According to r²SCAN, Sc₂TiMnAu₈ (I4/mmm, No. 139) (remark: without LO-TO splitting) has a highest Γ-point phonon frequency of 249 cm⁻¹.